First-principles data

## Cu3PaTe4 (P-43m)
r2SCAN meta-GGA results
magnetization M: 0.0 μB/atom

## Rb3TlAsTe4 (P3)
r2SCAN+rVV10 results
magnetization M: 0.0 μB/atom

## SnSiO4 (I41/amd)
r2SCAN meta-GGA results
magnetization M: 0.0 μB/atom

## RaBa2FeO5 (I4/mcm)
r2SCAN meta-GGA results
magnetization M: 0.0 μB/atom

## Rb2NiMnBr6 (I4/m)
r2SCAN+U+rVV10 results
magnetization M: 0.3 μB/atom

## La2N (R-3m)
r2SCAN meta-GGA results
magnetization M: 0.3 μB/atom

## Rb2LiGaF6 (Fm-3m)
DFT (PBEsol) results
magnetization M: 0.0 μB/atom

## Co5O8H2 (P2/m)
r2SCAN+U results
magnetization M: 0.0 μB/atom

## AgBa2ReO6 (Fm-3m)
DFT (PBE) results
magnetization M: 0.0 μB/atom

## Cs4NaCl3 (Pm-3m)
r2SCAN+rVV10 results
magnetization M: 0.0 μB/atom

## PaRu2Al (Fm-3m)
r2SCAN meta-GGA results
magnetization M: 0.0 μB/atom

## LuMgO(BO3) (C2/m)
DFT (PBE) results
magnetization M: 0.0 μB/atom

## Rb2AgBiBr6 (Fm-3m)
HSE06 hybrid DFT results
magnetization M: 0.0 μB/atom

## TlNdSe2 (R-3m)
HSE06+D3 results
remark: 4f moments left out
magnetization M: 0.0 μB/atom

## SnSi3S8 (C2)
r2SCAN+rVV10 results
magnetization M: 0.0 μB/atom

## Tl2GaTe3O12 (R-3m)
r2SCAN meta-GGA results
magnetization M: 0.1 μB/atom

## Y4Hf3O12 (P-1)
r2SCAN meta-GGA results
magnetization M: 0.0 μB/atom

## Ca3Y2Hf3O12 (P1)
r2SCAN meta-GGA results
magnetization M: 0.0 μB/atom

## Cs2Hg5Br2Cl10 (C2/m)
r2SCAN meta-GGA results
magnetization M: 0.0 μB/atom

## SrRhP (P-6m2)
r2SCAN+rVV10 results
magnetization M: 0.0 μB/atom

## Li2SiO3 (Aem2)
r2SCAN meta-GGA results
magnetization M: 0.0 μB/atom

## Si2BON3 (P61)
r2SCAN meta-GGA results
magnetization M: 0.0 μB/atom

## AgCd2Xe2I5 (Cm)
r2SCAN+D4 results
magnetization M: 0.0 μB/atom

## Cs7GdO4S (R3)
DFT (PBE) results
magnetization M: 0.5 μB/atom

## KAlSeCl2 (Ima2)
r2SCAN meta-GGA results
magnetization M: 0.0 μB/atom

## LiGeP (R3m)
rev-vdW-DF2 results
magnetization M: 0.0 μB/atom

## Li5SiN3 (C2)
DFT (PBE) results
magnetization M: 0.0 μB/atom

## Cs3Mg2Cl7 (I4/mmm)
HSE06 hybrid DFT results
magnetization M: 0.0 μB/atom

## Gd2Os3Ir (P63/mmc)
r2SCAN meta-GGA results
magnetization M: 2.3 μB/atom

## LiBi(BO3)2 (R-3)
r2SCAN meta-GGA results
magnetization M: 0.0 μB/atom

## PdPS (P21/c)
HSEsol results
magnetization M: 0.0 μB/atom

## Mg5Ag9Ga6 (I-4)
DFT (PBE) results
magnetization M: 0.0 μB/atom